Computed values

- BePO₂N [Cc], (110) surface plane: r2SCAN meta-GGA γ_surf 0.95 J/m2
- AlMg₂SbN₄ [Pmn2₁], (010) surface plane: r2SCAN meta-GGA valence band maximum below the vacuum level 4.92 eV